First-principles data

Calculations on anatase TiO2 (112) (bulk I41/amd, free-standing slab, 8 cation layers) (clean surface) with PBEsol on r2SCAN+rVV10 geometries (remark: not checked against measurements; these methods wrongly put other TiO2 phases below rutile) yield an E − E_bulk(rutile, P42/mnm) of 136.5 meV per cation and a bulk energy of the corresponding polymorph with respect to rutile (P42/mnm) of -63.4 meV per cation.